{"formula": "B6As", "sg": "R-3m", "xc": "r2SCAN+rVV10", "modulus of rigidity (G) [GPa]": 184, "tensile modulus [GPa]": 419}
{"formula": "Mg2IrAg", "sg": "#216", "xc": "r2SCAN meta-GGA", "V/N [Å^3/atom]": 16.5}
{"formula": "AgNbO3", "sg": "#57", "xc": "MPB, on r2SCAN+rVV10 with the gap of HSE06", "min. pitch of two adjacent waveguides operating at 633 nm [nm]": 733}
{"formula": "Ni2Cu4Ga6Al3(0 0 1)", "sg": "#123", "case": "non-spin-polarized", "xc": "r2SCAN meta-GGA", "surface energy γ [J/m2]": 1.08}
{"formula": "MgTe9", "sg": "#5", "xc": "r2SCAN+rVV10", "ρ_calc [g/cm³]": 5.83, "ΔE vs. competing phases [meV per atom]": 42, "cohesive energy E_c [eV per atom]": 2.61}
{"formula": "Ba7PbBe4Ti7O26", "sg": "#8", "xc": "DFT-LDA", "V/N [Å^3/atom]": 11.7}
{"formula": "RbTlIn2Se4", "sg": "#97", "case": "temperature: 600, bands: hse06, carriers: electrons, doping: 19", "xc": "strained cells' levels (r2SCAN, without spin-orbit coupling)", "conduction-band deformation potential [eV]": 1.7}
{"formula": "Hg2Te", "sg": "#164", "xc": "r2SCAN meta-GGA", "current spin polarisation (positive for majority spin) [%]": 0.00, "lowest plasma frequency ω_p along any direction [eV]": 5.69, "free-carrier plasma frequency along the direction where it is highest [eV]": 6.01, "ρλ [10⁻¹⁶ Ω m²]": 15.6, "(ρλ)_min (best transport axis) [10⁻¹⁶ Ω m²]": 13.7, "ρλ along the worst axis [10⁻¹⁶ Ω m²]": 16.8}